Formula  System  Theory  Remark  Mean Li–Se distance over 3 neighbors of the defect Li atom in a 64-site cell with one k-point [Å]
zinc(II) selenide (ZnSe)  lithium-vacancy pair (LiZn–VSe), q = -1, C3v  PBEsol at r2SCAN's lattice  the structure may be metastable in r2SCAN  2.488